Q: What does PBEsol ΔSCF on r²SCAN+rVV10 geometries give for a surface Si atom (bonded to 3 Si, and to C of the adsorbate; 0.3 Å below the adsorbate-free surface's top heavy atom) beside reacted acetylacetone (enol) (split into C5H7O (on Si) and OH (on Si)) on clean Si(100)-p(2×2) with buckled dimers (coverage 0.85 per nm²) (remark: other products may be lower)?
A: The Si 2p3/2 core-level binding energy (CLBE, from the surface's pre-adsorption vacuum level, aligned to one measured peak) is 104.65 eV and the Si 2p3/2 binding energy shift relative to the substrate peak is 0.31 eV.

Q: What does HSE06 ΔSCF on r²SCAN+rVV10 geometries give for a surface Si atom (bonded to 4 O, and to N of the adsorbate; 1.5 Å below the adsorbate-free surface's top heavy atom) beside intact adsorbed NEt3 on dried non-crystalline SiO$_2$ with strained, surface-exposed Si and free OH at an areal density of 1.4 nm⁻² (coverage 0.69 per nm²) (remark: its lab check passed, but had no case like this; one small patch, and a learned potential made the glass; the surface is metastable, as it has a lower form)?
A: The Si 2p3/2 core-level binding energy (CLBE, from the surface's pre-adsorption vacuum level, aligned to one measured peak) is 109.13 eV and the Si 2p3/2 binding energy shift relative to the substrate peak is 0.28 eV.